Simulation summary

TiVN (100) in P2$_{1}$/c, #14, 10.0 Å thin film by MS-B86bl => work function φ 3.0 eV
HfAuAg (110) in P4/mmm, #123, 5.0 Å thin film by SOGGA => work function φ 4.4 eV
Ir$_{2}$Sn$_{3}$ (010) in C2/c, #15, 6.0 Å thin film by hybrid DFT (HSE06) => work function φ 4.5 eV
MgAgBi in F-43m, (110) surface, 21.1 Å film by r2SCAN+SOC (remark: doubtful) => work function φ 4.0 eV
TaAu$_{5}$ (110) in C2/m, #12, 11.1 Å thin film by DFT (r2SCAN) => work function φ 5.0 eV
PtNi$_{2}$ (010) in Cmcm, #63, 11.0 Å thin film by hybrid DFT (HSE06) (remark: doubtful: the cells may be in different spin or electronic states, so their differences needn't come from the stated change) => work function φ 4.9 eV
YTe2 in P4/nmm, (100) surface, 6.6 Å film by HSE12s => work function φ 5.1 eV
HfZrCoNi in Amm2, (110) surface, 6.3 Å film by hybrid DFT (HSE06) => work function φ 4.0 eV
YbNiGa in Pnma, (001) surface, 3.7 Å film by HSEsol => work function φ 2.7 eV
PtAgCu$_{5}$Al (11$\bar{2}$0) in R3m, #160, 8.3 Å thin film by DFT (r2SCAN) => work function φ 4.8 eV
Ba$_{2}$CuN$_{2}$ (100) in I4/mmm, #139, 6.0 Å thin film by TASK => work function φ 1.3 eV
WMo$_{2}$Cr (110) in F$\bar{4}$3m, #216, 8.7 Å thin film by DFT (r2SCAN) (remark: doubtful) => work function φ 4.8 eV
RuTlOCl4, Se substituting for Cl in a sheet, 1 in 16 by hybrid DFT (HSE06) (remark: doubtful) => work function φ 6.9 eV
CoPtCu$_{4}$ (11$\bar{2}$0) in P$\bar{3}$m1, #164, 7.8 Å thin film by DFT (r2SCAN) => work function φ 4.5 eV
Sc$_{5}$TiAs$_{6}$ (010) in C2/m, #12, 5.7 Å thin film by DFT (r2SCAN) => work function φ 3.8 eV
ZnInF6 in R-3, (11-20) surface, 7.9 Å film by r2SCAN+rVV10+SOC => work function φ 10.2 eV